We ran vdW-DF2 on Mg2PtSn in P4/mmm and found that its compression modulus is 47 GPa.
When In2AuCoSb2 in R-3m is calculated with PET-OMat-S (machine-learned potential), the compression modulus is 80 GPa.